First-principles data

## RhAl (Pm-3m), in tension along [100], other stresses relaxed
r²SCAN results
volume change (at 1% tensile strain): 0.4 %
volume change (at 2.5% tensile strain): 0.9 %
volume change (at 5% tensile strain): 1.5 %
volume change (at 7.5% tensile strain): 2.2 %
volume change (at 10% tensile strain): 3.0 %
volume change (at 12.5% tensile strain): 3.8 %

## GaN (P6₃mc), ordered alloy with Al on 1 of 8 Ga sites, hexagonal wurtzite, P3m1-symmetric Ga₇AlN₈ cell with no net charge, stretched along [0001], free of lateral and shear stress
r²SCAN results
volume change (at 13.4% tensile strain): 10.6 %
volume change (at 15% tensile strain): 12.3 %
volume change (at 17.5% tensile strain): 15.9 %

## TiAl (P4/mmm), L1₀, uniaxial tension along [100], other stresses relaxed
r²SCAN results
remark: run without spin, though a magnetic state lies lower at the highest stress; past the first instability in r2SCAN
volume change (at 15% tensile strain): 6.0 %
volume change (at 17.5% tensile strain): 6.5 %

## PtSi (Pnma), MnP-type, b < a < c, uniaxial tension along [100], all other stress components relaxed
r²SCAN results
remark: in r2SCAN the structure is unstable, or nearly so, even before it's strained
volume change (at 1% tensile strain): 0.4 %
volume change (at 2.5% tensile strain): 1.0 %
volume change (at 5% tensile strain): 1.9 %
volume change (at 7.5% tensile strain): 2.9 %
volume change (at 10% tensile strain): 4.0 %
volume change (at 11.5% tensile strain): 4.7 %